First-principles data

Mn-doped Cu(100) (one substitutional Mn in the topmost layer) by rev-vdW-DF2 => vertical position of Mn above the clean surface's outermost atoms 0.18 Å, deviation of the manganese atom from the regular lattice position 0.18 Å, distance from the manganese atom to its nearest copper neighbor 2.58 Å, net Bader charge of Mn 0.55 e, change in the total magnetic moment of the slab 4.4 Bohr magnetons, maximum host-atom displacement Δr_max 0.03 Å